Computed values

PBEsol run on orthorhombic Sn2CdTeS2 in Cmcm (remark: doubtful: the cell and its end members may not have kept one structure) finished: mixing energy relative to Sn2CdS3 and Sn2CdTe3 in the I4/mmm structure = 63.67 meV atom⁻¹
r²SCAN run on orthorhombic ordered Sn2CdTe1.5S1.5 in Amm2 (remark: doubtful: the cell and its end members may not have kept one structure) finished: mixing energy relative to Sn2CdS3 and Sn2CdTe3 in the I4/mmm structure = 65.37 meV atom⁻¹